At the r2SCAN+rVV10 level, polar orthorhombic (Pca21) HfO2 with Al on 6.25% of the cation sites, Y on 6.25% of the cation sites and compensating vacancies on 3.12% of the O sites (stress-free, one quasi-random Hf28Al2Y2O62 cell, uniform polarization reversal with oxygen crossing the cation planes, through Pbcm) (remark: the polar phase is strongly distorted) shows a volume per cation site (at the transition state) of 32.61 Å³ and a computed band gap (at the transition state) of 3.9 eV.

At the r2SCAN+rVV10 level, wurtzite AlN with Zn on 8.33% of the cation sites and Si on 8.33% of the cation sites ((0001) film at +1% biaxial strain, one quasi-random Al40Zn4Si4N48 cell, uniform polarization reversal through the layered hexagonal structure) shows a volume per cation site (at the transition state) of 18.70 Å³, a c/a ratio (at the transition state) of 1.406 and a computed band gap (at the transition state) of 3.7 eV.

At the r2SCAN+rVV10 level, wurtzite-type AlN with boron on 8.33% of the cation sites, segregated to every second (0001) plane (stress-free Al44B4N48 supercell, lowest-barrier unconstrained polarization reversal pathway found in 48 f.u.) shows a volume per cation site (at the transition state) of 20.33 Å³, a c/a ratio (at the transition state) of 1.625 and a computed band gap (at the transition state) of 4.5 eV.

At the r2SCAN+rVV10 level, scandium-doped HfO2 in the polar Pca2_1 phase, Sc on 6.25% of cation sites with compensating V_O on 1.56% of O sites (unstressed, one Hf30Sc2O63 SQS, uniform polarization inversion, SA-type oxygen displacement across the cation planes, Pbcm structure on the path) shows a volume per cation site (at the transition state) of 32.45 Å³ and a computed band gap (at the transition state) of 3.8 eV.

At the r2SCAN+rVV10 level, polar o-Hf0.25Zr0.75O2 with 3.12% of the cations replaced by Ce (stress-free, Zr24Hf7CeO64 SQS supercell, one configuration) shows a volume per cation site of 33.95 Å³ and a mean polar displacement of the anions from their fluorite sites of 0.284 Å.

According to r2SCAN+rVV10, Ga-doped, O-deficient tetragonal ZrO2 (P42/nmc) with Ga on 6.25% of cation sites and compensating vacancies on 1.56% of O sites (in-plane lattice fixed to the polar phase's (111) plane at -3% biaxial strain, most stable orientation of this phase, one Zr30Ga2O63 special quasirandom structure) (remark: the tetragonal cell is distorted, and is tetragonal only on average) has a volume per cation site of 33.35 Å³ and a mean in-plane stress (positive if tensile) of -3.0 GPa.

At the r2SCAN+rVV10 level, lead-doped Hf0.5Zr0.5O2 in the polar Pca2_1 phase, Pb on 6.25% of cation sites with compensating V_O on 3.12% of O sites (zero external stress, single Hf15Zr15Pb2O62 SQS cell, lowest-lying free (unconstrained) switching path found, 32-f.u. cell) shows a volume per cation site (at the transition state) of 33.50 Å³ and a computed band gap (at the transition state) of 3.4 eV.

At the r2SCAN+rVV10 level, Gd-substituted wurtzite GaN (8.33% cation-site substitution) ((0001) film, εxx = εyy = -2%, single SQS cell (Ga44Gd4N48)) shows a volume per cation site of 23.02 Å³, a c/a ratio of 1.668, a mean internal parameter u of 0.3730 and a mean in-plane stress (positive if tensile) of -8.1 GPa.